Nb substituted at the Ru position in non-crystalline Ru$_{50}$Zr$_{50}$ (site-averaged) was studied in PBEsol on r2SCAN geometries (remark: not checked against measurements; a learned potential made the glass), where its substitution energy with bulk Nb and bulk Ru as reference states equals 0.99 eV. the reaction OH* → H* + O* on Al/Cu-terminated η2-CuAl(001) (axes b < c < a) was studied in optB88-vdW//rev-vdW-DF2 (remark: the same calculation in rev-vdW-DF2 missed its lab check), where its forward barrier E$_a$,fwd, referenced to the adsorbed reactant equals 0.96 eV. The band of the rock of CH3 bonded to C (mixed with the C-C stretch of CH3 bonded to C; the 4th highest in wavenumber of 5 such; 2 modes per cell) at the reacting site after the step O-HfCl3* + tBuOH → O-HfCl2(OtBu)* + HCl (earlier: HfCl4 binds at O-H and loses Cl as HCl) on low-cristobalite SiO$_2$(101) (single-silanol coverage: 4.9 nm⁻²) (cell area 1.6 nm²) was studied in rev-vdW-DF2 (remark: such values missed their lab check in r2SCAN+rVV10; the product may have lower forms), where its harmonic band position averaged over modes with intensities as weights equals 895 cm⁻¹. Vacancy-mediated migration of Sc in tetragonal intermetallic TiAl$_3$ in I4/mmm, #139 (replacing aluminum, with an aluminum-site vacancy as its partner) was studied in PBEsol on r2SCAN geometries (remark: the same calculation in r2SCAN missed its lab check; an upper bound), where its extrinsic diffusion activation energy (fixed vacancy concentration) equals 0.94 eV. Within DD-r2SCAN, a defect pair of a P-for-Si substitution and the Si vacancy in 4H-SiC in P6$_3$mc, #186 (hk configuration on the Si sublattice, M = 2 μB (q = +1) and 3 μB (q = 0), metastable geometry in the +1 charge state) (remark: the same atoms are lower as another defect; may be a broken-symmetry spin state; the spin is unsure; such values missed their lab check) is found to have a vertical luminescence energy for conduction-band electron capture, initial defect charge +1 of 2.27 eV, a vertical photoionisation energy for electron release from charge state 0 of 2.85 eV, a classical (Franck-Condon) emission energy for radiative hole capture at charge 0 of 0.65 eV and an optical ionization energy (vertical) for hole detrapping from charge +1 of 1.23 eV. A defect pair of a Sr-for-Hf substitution and interstitial Cu in monoclinic HfO$_2$ (charge +2, spin 1/2, about C1 symmetry, nucleus: Sr with 7 O at 2.28 to 2.53 Å, part of the defect, 2.37 Å from the atom with the most spin) was studied in r2SCAN on HSE06 geometries (remark: the isotropic part lacks core polarization), where its ⁸⁷Sr Fermi contact constant a equals -22.6 MHz and its b(⁸⁷Sr) (hyperfine convention A∥ = a + 2b) equals -5.91 MHz. Nb on In's site in wurtzite InN in P63mc (with chemical potentials relative to the elements of -2.58 eV for Nb and 0 eV for In) was studied in r2SCAN with HSE06 band edges (remark: an unsure finite-size correction; not checked against measurements), where its formation energy (charge +2, Fermi level at VBM) equals -2.68 eV and its defect formation energy at mid-gap equals -2.00 eV. Within DFT (r2SCAN), an O atom (bonded to 4 Ga; 3.89 Å from the defect) at interstitial H (charge +1; as a hydroxyl; nearest metals Ga at 2.4 Å, Ga at 2.5 Å, Ga at 2.9 Å, In at 3.0 Å and Ga at 3.1 Å) in amorphous In-Ga oxide (In:Ga = 1:5) (remark: such values missed their lab check; a learned potential made the glass; includes a lasting rearrangement of the glass) is found to have a ¹⁷O quadrupolar coupling constant C_Q of -2.24 MHz and an asymmetry parameter η of the electric field gradient tensor of 0.52.